Formula & Symmetry & Case & Theory & Remark & Result & measured \\
\hline
PdPt$_3$In$_4$ & Im-3m, cubic & +1.5% uniaxial strain along [110], other dimensions held & r2SCAN+SOC & - & DOS near E$_F$ (about ±0.2 eV) 0.332 states/eV per atom & - \\
FeCoNi$_3$ & R3m, rhombohedral & - & PBEsol & - & DOS near E$_F$ (about ±0.2 eV) 1.041 states/eV per atom; spin polarisation near the Fermi level -64.06 %; maximum spin magnetic moment on a single atom 2.415 μB & - \\
Co7Ni2Cu & P3m1 & at 8 GPa & PBEsol & - & atomic volume 10 Å³ per atom & - \\
Be$_4$Zn$_2$Se$_5$Te & P3m1, trigonal & -0.5% biaxial strain in the (0001) plane & HSE06 & - & cell parameter a 3.797 Å; c-axis length 18.97 Å; density 4.832 g/cm3; average nearest-neighbor distance 2.283 Å; minimum first-shell distance around Te 2.373 Å; longest Te–X distance (X = first-shell neighbor) 2.625 Å & - \\
CaPb3 & Pm-3m & - & MS2 & doubtful & DOS near E$_F$ (about ±0.2 eV) 0.507 states/eV per atom; mean Fermi velocity ⟨v$_F$⟩ 4.933 10⁵ m/s & - \\
Sc$_3$Fe$_2$RuSi$_3$ & Amm2, orthorhombic & - & PBEsol & - & total magnetic moment per atom 0.1 μ_B/atom & - \\
Ta$_2$Ni$_3$ & P4/nmm, tetragonal & +1% biaxial strain in the (001) plane, other dimensions held & OFR2 & - & DOS near E$_F$ (about ±0.2 eV) 0.483 states/eV per atom & - \\
VPd$_7$ & Fm-3m, cubic & - & PBEsol & without LO-TO splitting & highest optical phonon frequency at Γ 244 cm-1 & - \\
AgGaSe2 & P42/m & on the lattice of AgAlSe2 & r2SCAN & - & compression modulus 11 GPa & unstrained AgGaSe2 (chalcopyrite, I-42d): bulk modulus 59.8 GPa \\
SnPt$_2$Se$_6$ & C2/m, monoclinic & - & OFR2 & - & effective mass of electrons 0.42 m_0 & - \\
RbUO$_3$Cl & P2$_1$/m, monoclinic & +3% uniaxial strain along [100], other dimensions held & HSE06 & - & theoretical minimum direct band gap 3.815 eV & - \\
Ca$_2$Zn$_5$Al$_2$ & P4/mmm, tetragonal & - & LDA & without LO-TO splitting & highest optical phonon frequency at Γ 349 cm-1 & - \\